First-principles data

We ran r²SCAN on Y9Mg4Co [#194] and found that its bulk modulus is 45 GPa.

We ran r²SCAN on pyrite-type osmium diselenide and found that its bulk modulus is 172 GPa.

When V3Zn2 [#139] is calculated with r²SCAN, the bulk modulus is 122 GPa.

We ran r²SCAN on ScHf3O [#221] and found that its bulk modulus is 126 GPa.